Computed values

According to TASK on r²SCAN geometries, B-doped InGaZnO₄ (R3m, 11.1% of Ga sites substituted, 1.4×10²¹ cm⁻³) (crystal with Ga and Zn in separate layers, periodic array of neutral dopants, at the undoped r2SCAN lattice, site symmetry m, no spin-orbit coupling) (remark: not checked against measurements; another form is close in energy, and other methods may prefer it) has an electron–dopant scattering potential (rms matrix element × cell volume) for states 0.73 Å⁻¹ apart and 1.51 eV from the band edge of 54 eV Å³. At the TASK on r²SCAN geometries level, S-doped GaAlAs₂ (P-4m2, 3.12% of As sites substituted, 6.8×10²⁰ cm⁻³) (ordered alloy, periodic array of neutral dopants, at the undoped r2SCAN lattice, no spin-orbit coupling) (remark: not checked against measurements) shows an electron–dopant scattering potential (rms matrix element × cell volume) for states 1.11 Å⁻¹ apart and 0.00 eV from the band edge of 92 eV Å³. At the TASK on r²SCAN geometries level, F-43m GaAs with [P_As] = 1.4×10²¹ cm⁻³ (6.25% of As sites) (periodic array of neutral dopants, at the undoped r2SCAN lattice, no spin-orbit coupling) (remark: not checked against measurements) shows an electron–dopant scattering potential (rms matrix element × cell volume) for states 1.11 Å⁻¹ apart and 0.41 eV from the band edge of 5 eV Å³. At the HSE06 on r²SCAN geometries level, La-doped InGaZnO₄ (R3m, 11.1% of Zn sites substituted, 1.4×10²¹ cm⁻³) (crystal with Ga and Zn in separate layers, periodic array of neutral dopants, at the undoped r2SCAN lattice, no spin-orbit coupling) (remark: not checked against measurements) shows an electron–dopant scattering potential (rms matrix element × cell volume) for states 0.73 Å⁻¹ apart and 1.51 eV from the band edge of 8 eV Å³. According to DFT (r2SCAN), Si-doped BAs (F-43m, 5.7×10²⁰ cm⁻³, 1.56% of B sites substituted) (periodic array of neutral dopants, at the undoped r2SCAN lattice, no spin-orbit coupling) (remark: not checked against measurements) has an electron–dopant scattering potential (rms matrix element × cell volume) for states 0.66 Å⁻¹ apart and 0.01 eV from the band edge of 24 eV Å³. At the LAK on r²SCAN geometries level, InAlP₂:Te (space group P-4m2) with Te substituting 6.25% of P, [Te_P] = 1.4×10²¹ cm⁻³ (ordered alloy, periodic array of neutral dopants, at the undoped r2SCAN lattice, no spin-orbit coupling) (remark: not checked against measurements) shows an electron–dopant scattering potential (rms matrix element × cell volume) for states 1.11 Å⁻¹ apart and 0.14 eV from the band edge of 90 eV Å³. According to LAK on r²SCAN+rVV10 geometries, 2H-WSe2 (P63/mmc) with Te on 2.08% of the Se sites (6.7×10²⁰ cm⁻³) (bulk layered crystal, periodic array of neutral dopants, at the undoped r2SCAN+rVV10 lattice, no spin-orbit coupling) (remark: not checked against measurements) has an electron–dopant scattering potential (rms matrix element × cell volume) for states 0.64 Å⁻¹ apart and 0.01 eV from the band edge of 15 eV Å³. According to DFT (r2SCAN), As-doped InP (F-43m, 6.1×10²⁰ cm⁻³, 3.12% of P sites substituted) (periodic array of neutral dopants, at the undoped r2SCAN+rVV10 lattice, no spin-orbit coupling) (remark: not checked against measurements) has an electron–dopant scattering potential (rms matrix element × cell volume) for states 0.93 Å⁻¹ apart and 0.90 eV from the band edge of 14 eV Å³.